formula; system; method; remark; result
β-Si3N4(0001) slab capped with 6.0 NH2/nm² and 6.0 NH/nm²; etch step (*N)2(*NH)SiH + HF(g) → (*N)2(*NH)SiF + H2(g) (HF replacing H), lateral cell size: 1.50 nm²; transition-state theory on rev-vdW-DF2//r²SCAN+rVV10; r2SCAN+rVV10 missed its lab check on barriers; "log10(r/s⁻¹) for barrier crossing per vacant site from the gas at 1 Torr and 25 °C -13.3; log10(r/s⁻¹) for barrier crossing per vacant site from the gas at 1 Torr and 250 °C -6.4; log10(r/s⁻¹) for barrier crossing per vacant site from the gas at 1 Torr and 600 °C -2.6; log10 of the elementary-step rate constant in s⁻¹ from the adsorbed state at T = 25 °C -12.1; log10 of the elementary-step rate constant in s⁻¹ from the adsorbed state at T = 250 °C -1.4; log10 of the elementary-step rate constant in s⁻¹ from the adsorbed state at T = 600 °C 4.4"
H-terminated In0.5Ga0.5P(001)-(2×2); reaction GaCH3(g) + H* → GaH(CH3)* (insertion in a surface bond) at a surface P atom, one H per dimer, 1.28 nm² cell; transition-state theory on ωB97M-V//r²SCAN+rVV10; "not checked against measurements; one random arrangement of the alloy"; "log10(rate/s⁻¹) per free site from the gas at 1 Torr, 400 °C -0.5; log10(rate/s⁻¹) per free site from the gas at 1 Torr, 550 °C 0.1; log10(rate/s⁻¹) per free site from the gas at 1 Torr, 700 °C 0.5; log10 k_ads→TS (k in s⁻¹) at 400 °C 6.2; log10 k_ads→TS (k in s⁻¹) at 550 °C 7.3; log10 k_ads→TS (k in s⁻¹) at 700 °C 8.1"
H-passivated Ge(110); "reaction PH3(g) + H* → PH2* + H2(g) (exchange with a surface group; the two bonds swap partners) at a surface Ge atom, 1.36 nm² simulation cell"; transition-state theory on RPBE//r²SCAN+rVV10; not checked against measurements; "log10(rate/s⁻¹) per free site from the gas at 1 Torr, 300 °C -17.0; log10(rate/s⁻¹) per free site from the gas at 1 Torr, 400 °C -14.0; log10(rate/s⁻¹) per free site from the gas at 1 Torr, 500 °C -11.7"
a-SiO2 (1.4 free OH nm⁻²); "etch step (*O)2SiF2 + Cl2(g) → (*O)SiClF2 + *OCl (Cl2 breaking the Si-O back bond; once the site has reacted with 1 HF), at the Si atom initially bonded to two F (1.58, 1.58 Å) and two O (1.59, 1.60 Å), 1.59 Å bond cleaved, 1.45 nm² surface cell"; transition-state theory on rev-vdW-DF2//r²SCAN+rVV10; "r2SCAN+rVV10 missed its lab check on barriers; a lower path may exist; one patch of a glass that a learned potential made; one site of one small amorphous model; the surface is metastable, as it has a lower form"; "log10(r/s⁻¹) for barrier crossing per vacant site from the gas at 1 Torr and 25 °C -39.5; log10(r/s⁻¹) for barrier crossing per vacant site from the gas at 1 Torr and 250 °C -21.7; log10(r/s⁻¹) for barrier crossing per vacant site from the gas at 1 Torr and 600 °C -12.0; log10 of the elementary-step rate constant in s⁻¹ from the adsorbed state at T = 25 °C -35.1; log10 of the elementary-step rate constant in s⁻¹ from the adsorbed state at T = 250 °C -15.1; log10 of the elementary-step rate constant in s⁻¹ from the adsorbed state at T = 600 °C -4.4"
H-covered AlN(000-1) surface; "reaction SiH4(g) + H* → SiH3* + H2(g) (exchange with a surface group; the molecule's H atom bonds to the surface group's H atom, and the rest of the molecule stays on the surface) at a surface N atom, θ_H = 0.75 ML, cell area 1.00 nm²"; transition-state theory on HSE06-D3(BJ)//r²SCAN+rVV10; not checked against measurements; "log10(rate/s⁻¹) per free site from the gas at 1 Torr, 1100 °C 1.9; log10(rate/s⁻¹) per free site from the gas at 1 Torr, 1350 °C 2.1; log10(rate/s⁻¹) per free site from the gas at 1 Torr, 1600 °C 2.3; log10 k_ads→TS (k in s⁻¹) at 1100 °C 9.1; log10 k_ads→TS (k in s⁻¹) at 1350 °C 9.4"
bare Si(001)-2×1 surface; reaction Ge2H6(g) → Ge2H5* + H* (dissociative adsorption) at neighbouring atoms of two dimers in one row (bare Ge and bare Ge), 2.36 nm² simulation cell; transition-state theory on RPBE//r²SCAN+rVV10; r2SCAN+rVV10 missed its lab check on barriers; "log10(rate/s⁻¹) per free site from the gas at 1 Torr, 400 °C -2.8; log10(rate/s⁻¹) per free site from the gas at 1 Torr, 600 °C -1.9; log10(rate/s⁻¹) per free site from the gas at 1 Torr, 800 °C -1.3; log10(rate/s⁻¹) per free site from the gas at 1 Torr, 1000 °C -0.9"
H-covered Si(111); "reaction Si2H6(g) + H* → Si2H5* + H2(g) (exchange with a surface group; the molecule's Si atom gives one of its own H atoms to the leaving group, and takes the surface's) at a surface Si atom, 1.15 nm² cell"; transition-state theory on rev-vdW-DF2//r²SCAN+rVV10; not checked against measurements; "log10(r/s⁻¹) per free site from the gas at 1 Torr and 400 °C -8.9; log10(r/s⁻¹) per free site from the gas at 1 Torr and 600 °C -5.7; log10(r/s⁻¹) per free site from the gas at 1 Torr and 800 °C -3.7; log10(r/s⁻¹) per free site from the gas at 1 Torr and 1000 °C -2.2; log10 surface reaction rate constant (s⁻¹, from the adsorbed state, 400 °C) -0.9; log10 surface reaction rate constant (s⁻¹, from the adsorbed state, 600 °C) 2.5"
adsorbate-free Ge0.875Sn0.125(001)-(2×1) with its in-plane lattice constrained to that of Ge (−1.9%); reaction Si2H6(g) → Si2H5* + H* (dissociative adsorption) at the two atoms of one dimer (bare Ge and bare Ge), 2.56 nm² simulation cell; transition-state theory on rev-vdW-DF2//r²SCAN+rVV10; "r2SCAN+rVV10 missed its lab check on barriers; one random arrangement of the alloy"; "log10(rate/s⁻¹) per free site from the gas at 1 Torr, 300 °C -0.1; log10(rate/s⁻¹) per free site from the gas at 1 Torr, 400 °C 0.2; log10(rate/s⁻¹) per free site from the gas at 1 Torr, 500 °C 0.4; log10 k_ads→TS (k in s⁻¹) at 300 °C 7.0; log10 k_ads→TS (k in s⁻¹) at 400 °C 7.7; log10 k_ads→TS (k in s⁻¹) at 500 °C 8.3"
bare rutile TiO2(110); etch step PF3(g) → F (on 1 Ti) + PF2 (on 1 O and 1 Ti) (PF3 breaking its P-F bond), 1.15 nm² cell; transition-state theory on r²SCAN+rVV10; "not checked against measurements; sensitive to the slab's thickness"; "log10(rate/s⁻¹) per free site, from the gas at 1 Torr and 25 °C -3.9; log10(rate/s⁻¹) per free site, from the gas at 1 Torr and 250 °C -1.7; log10(rate/s⁻¹) per free site, from the gas at 1 Torr and 600 °C -0.4; log10 k_ads→TS (s⁻¹) at 25 °C, adsorbed state as reactant -3.0; log10 k_ads→TS (s⁻¹) at 250 °C, adsorbed state as reactant 3.6; log10 k_ads→TS (s⁻¹) at 600 °C, adsorbed state as reactant 7.1"
clean NiO(100); "etch step *Ni + *OH + HBr(g) → *Ni-Br + H2O(g) (HBr turning OH into H2O; once the site has reacted with 1 HBr), in-plane supercell area: 1.38 nm2"; transition-state theory on rev-vdW-DF2//r²SCAN+rVV10; "not checked against measurements; a barrierless path may exist; no Hubbard U"; "log10(rate/s⁻¹) per free site, from the gas at 1 Torr and 25 °C 4.3; log10(rate/s⁻¹) per free site, from the gas at 1 Torr and 250 °C 3.7; log10(rate/s⁻¹) per free site, from the gas at 1 Torr and 600 °C 3.4; log10 k_ads→TS (s⁻¹) at 25 °C, adsorbed state as reactant 5.4; log10 k_ads→TS (s⁻¹) at 250 °C, adsorbed state as reactant 8.6; log10 k_ads→TS (s⁻¹) at 600 °C, adsorbed state as reactant 10.4"
α-AlF3(01-12) with one added AlF3 unit; ligand transfer F* + TiCl4 → Cl* + TiFCl3, which hands Cl to the added Al atom (originally bonded to 5 F), 1.92 nm² cell; transition-state theory on ωB97M-V//r²SCAN+rVV10; "r2SCAN+rVV10 missed its lab check on barriers; a higher saddle may lie on the way; a lower path may exist; the barrier may be largely the molecule's release from another site"; "log10(rate/s⁻¹) per free site, from the gas at 1 Torr and 350 °C -0.5; log10 k_ads→TS (s⁻¹) at 150 °C, adsorbed state as reactant -6.8; log10 k_ads→TS (s⁻¹) at 250 °C, adsorbed state as reactant -2.9; log10 k_ads→TS (s⁻¹) at 350 °C, adsorbed state as reactant -0.2"
unpassivated clean InAs(110) surface; "reaction Ga(CH3)3(g) → Ga(CH3)2* + CH3* (dissociative adsorption; Ga(CH3)2 goes to the As atom and CH3 to the In atom) at two bonded surface atoms (bare In and bare As), 1.57 nm² simulation cell"; transition-state theory on r²SCAN+rVV10; this method missed its lab check on barriers; "log10(rate/s⁻¹) per free site from the gas at 1 Torr, 400 °C 3.7; log10(rate/s⁻¹) per free site from the gas at 1 Torr, 550 °C 3.0; log10(rate/s⁻¹) per free site from the gas at 1 Torr, 700 °C 2.5; log10 k_ads→TS (k in s⁻¹) at 400 °C 9.4; log10 k_ads→TS (k in s⁻¹) at 550 °C 10.0; log10 k_ads→TS (k in s⁻¹) at 700 °C 10.4"
2×1-reconstructed Si(001), otherwise H-terminated; "reaction Ge2H6(g) → GeH3* + GeH3* (dissociative adsorption; GeH3 goes to the Ga atom and GeH3 to the Si atom) at the two atoms of one dimer (bare Si and bare Ga), 2.36 nm² simulation cell"; transition-state theory on rev-vdW-DF2//r²SCAN+rVV10; r2SCAN+rVV10 missed its lab check on barriers; "log10(rate/s⁻¹) per free site from the gas at 1 Torr, 400 °C 1.1; log10(rate/s⁻¹) per free site from the gas at 1 Torr, 600 °C 1.4; log10(rate/s⁻¹) per free site from the gas at 1 Torr, 800 °C 1.7; log10(rate/s⁻¹) per free site from the gas at 1 Torr, 1000 °C 1.8; log10 k_ads→TS (k in s⁻¹) at 400 °C 8.8; log10 k_ads→TS (k in s⁻¹) at 600 °C 9.8"
bare Si(001)-2×1 surface; "reaction SiH4(g) → SiH3* + H* (dissociative adsorption; SiH3 goes to the P atom and H to the Si atom) at the two atoms of one dimer (bare Si and bare P), 2.36 nm² simulation cell"; transition-state theory on RPBE//r²SCAN+rVV10; r2SCAN+rVV10 missed its lab check on barriers; "log10(rate/s⁻¹) per free site from the gas at 1 Torr, 400 °C -1.8; log10(rate/s⁻¹) per free site from the gas at 1 Torr, 600 °C -0.6; log10(rate/s⁻¹) per free site from the gas at 1 Torr, 800 °C 0.1; log10(rate/s⁻¹) per free site from the gas at 1 Torr, 1000 °C 0.7"
clean amorphous InGaZnO4 surface; etch step CH3F(g) → CH3 (on 1 O) + F (on 1 In and 1 Zn) (CH3F breaking its C-F bond), in-plane supercell area: 1.16 nm2; transition-state theory on ωB97M-V//r²SCAN+rVV10; "not checked against measurements; one patch of a glass that a learned potential made"; "log10(rate/s⁻¹) per free site, from the gas at 1 Torr and 250 °C -9.0; log10(rate/s⁻¹) per free site, from the gas at 1 Torr and 600 °C -4.5; log10 k_ads→TS (s⁻¹) at 25 °C, adsorbed state as reactant -19.8; log10 k_ads→TS (s⁻¹) at 250 °C, adsorbed state as reactant -6.2; log10 k_ads→TS (s⁻¹) at 600 °C, adsorbed state as reactant 1.0"
bare Si(001)-2×1 surface; "reaction Si2H6(g) → Si2H5* + H* (dissociative adsorption; Si2H5 goes to the Si atom and H to the As atom) at the two atoms of one dimer (bare Si and bare As), 2.36 nm² simulation cell"; transition-state theory on rev-vdW-DF2//r²SCAN+rVV10; "r2SCAN+rVV10 missed its lab check on barriers; a lower path may exist"; "log10(rate/s⁻¹) per free site from the gas at 1 Torr, 400 °C -1.1; log10(rate/s⁻¹) per free site from the gas at 1 Torr, 600 °C -0.3; log10(rate/s⁻¹) per free site from the gas at 1 Torr, 800 °C 0.2; log10(rate/s⁻¹) per free site from the gas at 1 Torr, 1000 °C 0.6; log10 k_ads→TS (k in s⁻¹) at 400 °C 5.3; log10 k_ads→TS (k in s⁻¹) at 600 °C 6.9"
H-covered 4H-SiC(0001) with one adatom bound to each topmost Si; etch step (*C)3SiH + H2O(g) → (*C)3Si(OH) + H2(g) (H2O replacing H), lateral cell size: 0.98 nm²; transition-state theory on HSE06-D3(BJ)//r²SCAN+rVV10; "r2SCAN+rVV10 missed its lab check on barriers; on the hexagonally stacked one of this polytype's two terraces"; "log10(r/s⁻¹) for barrier crossing per vacant site from the gas at 1 Torr and 25 °C -23.0; log10(r/s⁻¹) for barrier crossing per vacant site from the gas at 1 Torr and 250 °C -12.2; log10(r/s⁻¹) for barrier crossing per vacant site from the gas at 1 Torr and 600 °C -6.3; log10 of the elementary-step rate constant in s⁻¹ from the adsorbed state at T = 25 °C -17.2"
H-covered GaN(000-1) surface; reaction H(g) + H* → H2(g) (abstraction by a radical) at a surface N atom, θ_H = 0.75 ML, cell area 1.05 nm²; transition-state theory on r²SCAN+rVV10; this method missed its lab check on barriers; "log10(rate/s⁻¹) per free site from the gas at 1 Torr, 700 °C 4.8; log10(rate/s⁻¹) per free site from the gas at 1 Torr, 900 °C 5.0; log10(rate/s⁻¹) per free site from the gas at 1 Torr, 1100 °C 5.1"
rutile SnO2(110), hydroxylated with 4.7 terminal OH/nm² and 4.7 bridging OH/nm²; reaction OH* + CF3COOH → O2CCF3* + H2O (surface group's replacement), 1.29 nm² simulation cell; transition-state theory on HSE06-D3(BJ)//r²SCAN+rVV10; "not checked against measurements; sensitive to the slab's thickness"; "log10(rate/s⁻¹) per free site from the gas at 1 Torr, 100 °C -2.9; log10(rate/s⁻¹) per free site from the gas at 1 Torr, 200 °C -2.4; log10(rate/s⁻¹) per free site from the gas at 1 Torr, 300 °C -2.0; log10(rate/s⁻¹) per free site from the gas at 1 Torr, 400 °C -1.8; log10 k_ads→TS (k in s⁻¹) at 100 °C -1.1; log10 k_ads→TS (k in s⁻¹) at 200 °C 1.6"
otherwise hydrogen-covered Si0.75Ge0.25(001)-(2×1) surface, epitaxially strained to the Si lattice parameter (−1.0%); "reaction Ge2H6(g) → GeH3* + GeH3* (dissociative adsorption; GeH3 goes to the Ge atom and GeH3 to the Si atom) at the two atoms of one dimer (bare Si and bare Ge), 2.36 nm² simulation cell"; transition-state theory on RPBE//r²SCAN+rVV10; "r2SCAN+rVV10 missed its lab check on barriers; one random arrangement of the alloy"; "log10(rate/s⁻¹) per free site from the gas at 1 Torr, 400 °C -4.7; log10(rate/s⁻¹) per free site from the gas at 1 Torr, 600 °C -3.2; log10(rate/s⁻¹) per free site from the gas at 1 Torr, 800 °C -2.2; log10(rate/s⁻¹) per free site from the gas at 1 Torr, 1000 °C -1.5"
clean GaAs(001)-c(4×4)β; reaction HCl(g) → Cl* + H* (dissociative adsorption) at the two atoms of one dimer (bare As and bare As), the dimer is the middle one of its block, 1.28 nm² cell; transition-state theory on rev-vdW-DF2//r²SCAN+rVV10; r2SCAN+rVV10 missed its lab check on barriers; "log10(rate/s⁻¹) per free site from the gas at 1 Torr, 400 °C -1.7; log10(rate/s⁻¹) per free site from the gas at 1 Torr, 550 °C -0.8; log10(rate/s⁻¹) per free site from the gas at 1 Torr, 700 °C -0.1"